{"compound": "SiH3I* → SiH2I* + H* on Ni/Si-terminated NiSi(111)", "method": "r2SCAN+rVV10//rev-vdW-DF2", "remark": "the same calculation in rev-vdW-DF2 missed its lab check; DFT didn't follow the whole path", "ETS − EIS, with the adsorbed reactant as initial state [eV]": 0.10, "energy of the activated complex relative to the reactant in the gas phase [eV]": -0.49}
{"compound": "reaction PhEt* → cyclo[C(CHCH3)CHCHCHCHCH]* + H* on Mo(321)", "system": "PhEt: ethylbenzene", "method": "optB88-vdW//rev-vdW-DF2", "remark": "the same calculation in rev-vdW-DF2 missed its lab check", "ETS − EIS, with the adsorbed reactant as initial state [eV]": 0.19, "energy of the activated complex relative to the reactant in the gas phase [eV]": -2.23}
{"compound": "the reaction CH2CCH* → CH2* + CHC* on Si-terminated MnP-type RhSi(011) (axes b < a < c)", "method": "RPBE//rev-vdW-DF2", "ETS − EIS, with the adsorbed reactant as initial state [eV]": 1.51}
{"compound": "reaction Ti(N(CH3)2)Cp(NH)* → Ti(N(CH3)2)(Cp)* + NH* on N/Ti-terminated TiN(100)", "method": "rev-vdW-DF2", "remark": "this method missed its lab check", "ETS − EIS, with the adsorbed reactant as initial state [eV]": 2.47}
{"compound": "the reaction SiH3N(CH3)2* → SiH2N(CH3)2* + H* on Si-terminated hexagonal MoSi2(10-11)", "method": "rev-vdW-DF2", "remark": "this method missed its lab check", "ETS − EIS, with the adsorbed reactant as initial state [eV]": 0.52, "energy of the activated complex relative to the reactant in the gas phase [eV]": -0.19}
{"compound": "decomposition of adsorbed Si(CH3)2 to adsorbed SiCH3 and adsorbed CH3 on Al-terminated θ-CuAl2(001)", "method": "r2SCAN+rVV10//rev-vdW-DF2", "remark": "the same calculation in rev-vdW-DF2 missed its lab check", "ETS − EIS, with the adsorbed reactant as initial state [eV]": 1.01}
{"compound": "bond scission of adsorbed BH3 that gives BH2* and H* on cobalt (0001)", "method": "RPBE//rev-vdW-DF2", "ETS − EIS, with the adsorbed reactant as initial state [eV]": 0.28, "energy of the activated complex relative to the reactant in the gas phase [eV]": -1.38}
{"compound": "surface step [AlH(Me-amd)]_ads → [AlH]_ads + [Me-amd]_ads on the Rh(111) facet", "system": "Me-amd: N,N'-dimethylacetamidinate", "method": "r2SCAN+rVV10//rev-vdW-DF2", "remark": "the same calculation in rev-vdW-DF2 missed its lab check; DFT didn't follow the whole path; the slab's lower magnetic state isn't used", "ETS − EIS, with the adsorbed reactant as initial state [eV]": 0.80}